First-principles data

| Crystal | Symmetry | Theory | Lowest q = 0 optical phonon frequency ν$_{opt}$ (minus sign if imaginary) [cm-1] |
|---|---|---|---|
| cubic germanium(IV) selenide | Pa$\bar{3}$, cubic | HSE | -78.39 |
| hexagonal NbIrZn | P$\bar{6}$m2, hexagonal | HISS | 43.83 |